With B3LYP, we obtain for trigonal Al₂NP in P3m1 (using the Ga₂NP cell parameters) a calculated minimum direct band gap of 0.864 eV.

Calculations on tetragonal Cs₂RbF₃ in I4/mmm with DFT (PBE) (remark: without LO-TO splitting) yield an ω_max(Γ) of 187 1/cm.

Calculations on SnGe in Cm (-0.5% biaxial strain in the (001) plane) with DFT (PBE) yield an electronic density of states near the Fermi level (within about 0.2 eV) of 0.430 states/eV per atom, a total energy per atom referenced to zero strain of 0.486 meV/atom and a mean in-plane stress σ∥ (positive = tensile) of -0.520 GPa.

With r2SCAN+rVV10, we obtain for rhombohedral SnGe₂Sb₂Se₆ in R3m a ρ of 5.721 g cm⁻³, a mean nearest-neighbour distance of 2.737 Å, a unit cell dimension a of 3.971 Å, a c-axis lattice parameter of 62.58 Å and a mean first-shell distance ⟨R⟩ for the Se site of 2.835 Å.

Calculations on a freestanding sheet of CdNi₂Cl₆ with PBEsol+U yield a net magnetization of 0.44 Bohr magnetons per atom.

With DFT (PBE), we obtain for trigonal GeSiCSn in P3m1 (remark: doubtful: it includes the strain energy of another functional's geometry) a ΔHf of 0.43 eV per atom.

Calculations on orthorhombic ordered Sn₀.₇₅Ge₀.₂₅O₂ in Pmmm ([001]–[010] shear strain: +0.75%) with mBJ yield a directional harmonic mean hole mass ⟨1/mh*⟩⁻¹ of 2.124 m_e.

With PET-MAD-S 1.6 (machine-learned potential), we obtain for orthorhombic Cu₅ZnP₂BiAs in Amm2 a lowest zone-center optical phonon frequency (negative if imaginary) of -82.27 1/cm.